amorphous In-Ga-Zn oxide (In:Ga:Zn = 1:1:2), O atom (bonded to 1 In, 1 Ga and 2 Zn; 3.81 Å from the defect) at interstitial H (charge -1; as a hydroxyl; nearest metals Zn at 2.4 Å, Zn at 2.5 Å, Zn at 2.6 Å, Zn at 2.7 Å and In at 2.8 Å) by r²SCAN (remark: such values missed their lab check; a learned potential made the glass; it may ionize in a larger cell; metals trap two of the electrons, and in HSE06 such forms are almost never as stable as charge +1) → ¹⁷O NMR quadrupolar coupling parameter C_Q -2.05 MHz, quadrupolar asymmetry 0.38